formula	space group	method	result
La3Ni	Pnma	r²SCAN	nearest-neighbour bond length d(La–Ni) 2.71 Å
CaAgAuZn$_{2}$	Imm2	r²SCAN	D(E$_{F}$) with spin-orbit interaction 0.35 per eV per atom
Ba$_{3}$Sr$_{2}$As$_{3}$	P6$_{3}$/mcm	r2SCAN+rVV10	principal component of the electric field gradient at the barium site -10.5 ×10²¹ V/m²; η$_{Q}$(Ba) 0.56; modulus of the barium nuclear quadrupole coupling e²Qq/h 60.0 MHz; highest Ba NQR frequency 31.6 MHz; principal component of the electric field gradient at the strontium site 0.81 ×10²¹ V/m²; η$_{Q}$(Sr) 0.00
W$_{2}$RuIr	Pmma	r²SCAN	cell volume per atom 14.8 Å³/atom
LiCd$_{2}$GaSe$_{4}$	I-4	r2SCAN+rVV10	cell volume per atom 25.4 Å³/atom
Ca$_{4}$Cu$_{5}$O$_{10}$	Cmme	r2SCAN shifted to the HSE06 gap	refractive index in the long-wavelength limit 2.33; electronic dielectric constant 5.44; refractive index at 589 nm 2.43; long-wavelength birefringence 0.835; 589 nm birefringence 1.005; lowest photon energy with direct absorption coefficient α$_{dir}$ ≥ 1 μm⁻¹ 1.89 eV
RhPtGa4	P4/mmm	r²SCAN	volume-specific absorption cross-section σ$_{abs}$/V of a small sphere in H₂O (400–700 nm) 28 μm²/μm³; volume-specific absorption cross-section σ$_{abs}$/V of a small sphere in H₂O (700–1350 nm) 2.0 μm²/μm³
Cs$_{2}$Pd$_{2}$ThTe$_{4}$	C2/m	r2SCAN+rVV10	DOS at E$_{F}$ 0.39 per eV per atom